With r²SCAN, we obtain for In$_4$RhCa (space group Pmma) a calculated density of 7.24 g/cm³, an energy relative to competing phases of -6 meV/atom, a cohesive energy (E$_{coh}$) of 3.38 eV/atom and a Fermi-level density of states of 0.21 per eV per atom.
Calculations on FePuSi$_2$ (space group Cmcm) with r²SCAN yield a calculated density of 8.73 g/cm³, a cohesive energy (E$_{coh}$) of 4.83 eV/atom and a Fermi-level density of states of 0.485 per eV per atom.
With r²SCAN, we obtain for Ni6ZnGa8 (space group R-3) a calculated density of 7.96 g/cm³, an energy relative to competing phases of 4 meV/atom, a cohesive energy (E$_{coh}$) of 3.88 eV/atom and a Fermi-level density of states of 0.27 per eV per atom.
Calculations on Pt$_{15}$PdSe$_{16}$ (space group Fmmm) with r²SCAN yield a calculated density of 10.29 g/cm³, an energy relative to competing phases of 18 meV/atom and a cohesive energy (E$_{coh}$) of 4.43 eV/atom.
Calculations on Hg$_2$TeS (space group I-42d) with r2SCAN+rVV10 yield a calculated density of 7.80 g/cm³, an energy relative to competing phases of 35 meV/atom, a cohesive energy (E$_{coh}$) of 1.93 eV/atom and a Fermi-level density of states of 0.00 per eV per atom.
Calculations on Cd$_7$Cu$_{16}$Si$_9$Se$_{24}$S$_8$ (space group Cm) (spin-paired calculation) with r2SCANh yield a calculated density of 5.10 g/cm³.
Calculations on Y2MoRu3 (space group R-3m) with r2SCAN+rVV10 yield a calculated density of 8.87 g/cm³, an energy relative to competing phases of -22 meV/atom, a cohesive energy (E$_{coh}$) of 6.07 eV/atom and a Fermi-level density of states of 0.66 per eV per atom.
With r²SCAN, we obtain for Sc2Zr3Ge4 (space group Pnma) a calculated density of 6.09 g/cm³, an energy relative to competing phases of 30 meV/atom, a cohesive energy (E$_{coh}$) of 5.41 eV/atom and a Fermi-level density of states of 0.55 per eV per atom.
With r²SCAN, we obtain for Pd$_5$Sr (space group P6/mmm) a calculated density of 9.24 g/cm³, an energy relative to competing phases of -15 meV/atom, a cohesive energy (E$_{coh}$) of 4.09 eV/atom and a Fermi-level density of states of 0.88 per eV per atom. As measured, it has a density of 9.266 g/cm³ (Cu5Ca type).
With r²SCAN, we obtain for HgMgSi$_2$As$_4$ (space group I-4) a calculated density of 5.09 g/cm³, an energy relative to competing phases of 17 meV/atom and a cohesive energy (E$_{coh}$) of 3.11 eV/atom.
Calculations on Al$_6$Co (space group Cmcm) with r²SCAN yield a calculated density of 3.57 g/cm³, an energy relative to competing phases of 59 meV/atom, a cohesive energy (E$_{coh}$) of 3.92 eV/atom and a Fermi-level density of states of 0.42 per eV per atom.
With r²SCAN, we obtain for BeAu$_2$ (space group I4/mmm) a calculated density of 15.55 g/cm³, an energy relative to competing phases of -5 meV/atom, a cohesive energy (E$_{coh}$) of 3.67 eV/atom and a Fermi-level density of states of 0.23 per eV per atom.
Calculations on CoFe$_7$ (space group Im-3m) with r²SCAN yield a calculated density of 8.09 g/cm³, an energy relative to competing phases of 8 meV/atom, a cohesive energy (E$_{coh}$) of 4.73 eV/atom and a Fermi-level density of states of 0.74 per eV per atom.
With r²SCAN, we obtain for In$_2$Cu$_2$SeS$_3$ (space group C2) a calculated density of 5.03 g/cm³, an energy relative to competing phases of 3 meV/atom and a cohesive energy (E$_{coh}$) of 3.61 eV/atom.
With r²SCAN, we obtain for Ca5Si3 (space group I4/mcm) a calculated density of 2.20 g/cm³, an energy relative to competing phases of -4 meV/atom, a cohesive energy (E$_{coh}$) of 3.62 eV/atom and a Fermi-level density of states of 0.25 per eV per atom. As measured, it has a density of 2.22 g/cm³ (Cr5B3 type, single crystal, X-ray density).
Calculations on AlCu$_3$Ti (space group P2$_1$/m) with r²SCAN yield a calculated density of 6.68 g/cm³, an energy relative to competing phases of 92 meV/atom, a cohesive energy (E$_{coh}$) of 4.17 eV/atom and a Fermi-level density of states of 0.50 per eV per atom.
With r²SCAN, we obtain for Sr$_6$ScGaB$_6$O$_{18}$ (space group R-3) a calculated density of 4.33 g/cm³, an energy relative to competing phases of -11 meV/atom and a cohesive energy (E$_{coh}$) of 6.35 eV/atom.
With r²SCAN, we obtain for ZrCaGeO$_5$ (space group P-1) a calculated density of 4.43 g/cm³, an energy relative to competing phases of 13 meV/atom and a cohesive energy (E$_{coh}$) of 6.18 eV/atom.
Calculations on La$_4$GeTe$_3$ (space group Cmmm) with r²SCAN yield a calculated density of 6.23 g/cm³, an energy relative to competing phases of 2 meV/atom, a cohesive energy (E$_{coh}$) of 5.01 eV/atom and a Fermi-level density of states of 0.43 per eV per atom.
With r2SCAN+rVV10, we obtain for stannite SnBeCu$_2$S$_4$ a calculated density of 4.39 g/cm³, an energy relative to competing phases of 25 meV/atom and a cohesive energy (E$_{coh}$) of 4.11 eV/atom.
Calculations on HfBeTe (space group Cmcm) with r2SCAN+rVV10 yield a calculated density of 8.72 g/cm³, an energy relative to competing phases of -39 meV/atom, a cohesive energy (E$_{coh}$) of 5.02 eV/atom and a Fermi-level density of states of 0.21 per eV per atom.
With r²SCAN, we obtain for GaCo$_3$Nb$_2$ (space group P6$_3$/mmc) a calculated density of 8.72 g/cm³, an energy relative to competing phases of 55 meV/atom, a cohesive energy (E$_{coh}$) of 5.20 eV/atom and a Fermi-level density of states of 0.70 per eV per atom.
With r²SCAN, we obtain for In$_4$CdAs$_4$S (space group R3m) a calculated density of 5.37 g/cm³, an energy relative to competing phases of 13 meV/atom and a cohesive energy (E$_{coh}$) of 2.97 eV/atom.
Calculations on PdCa$_2$Ge$_3$ (space group P6/mmm) with r²SCAN yield a calculated density of 5.12 g/cm³, an energy relative to competing phases of -39 meV/atom, a cohesive energy (E$_{coh}$) of 4.06 eV/atom and a Fermi-level density of states of 0.21 per eV per atom.
With r2SCAN+rVV10, we obtain for Lu$_4$Ba$_3$O$_9$ (space group R32) a calculated density of 8.16 g/cm³, an energy relative to competing phases of 8 meV/atom and a cohesive energy (E$_{coh}$) of 6.71 eV/atom.
Calculations on Nb$_6$InTe$_8$ (space group R-3) with r²SCAN yield a calculated density of 6.88 g/cm³, an energy relative to competing phases of 94 meV/atom, a cohesive energy (E$_{coh}$) of 4.37 eV/atom and a Fermi-level density of states of 0.45 per eV per atom.
With r2SCAN+rVV10, we obtain for NiC6ON2H4Cl2 (space group P2/c) a calculated density of 2.27 g/cm³, an energy relative to competing phases of 385 meV/atom and a cohesive energy (E$_{coh}$) of 4.87 eV/atom.
Calculations on VTi$_4$Ge$_3$ (space group P-31m) with GGA-PBEsol yield a calculated density of 6.30 g/cm³, an energy relative to competing phases of -4 meV/atom and a Fermi-level density of states of 0.73 per eV per atom.
Calculations on CaLu2Te4 (space group P2/m) with r²SCAN yield a calculated density of 6.35 g/cm³, an energy relative to competing phases of 9 meV/atom and a cohesive energy (E$_{coh}$) of 4.49 eV/atom. In the lab, CaLu2Te4 (rhombohedral) shows a density of 6.42 g/cm³.
Calculations on Ir$_3$Cu$_3$S$_8$ (space group R-3m) with r²SCAN yield a calculated density of 7.16 g/cm³, an energy relative to competing phases of 44 meV/atom, a cohesive energy (E$_{coh}$) of 4.47 eV/atom and a Fermi-level density of states of 0.62 per eV per atom.
With r2SCAN+rVV10, we obtain for Dy$_5$Se$_4$ (space group R-3m) a calculated density of 8.44 g/cm³, an energy relative to competing phases of 26 meV/atom and a Fermi-level density of states of 0.54 per eV per atom.
Calculations on β′-NiLiPO$_4$ with r2SCAN+U yield a calculated density of 3.99 g/cm³ and an energy relative to competing phases of -13 meV/atom.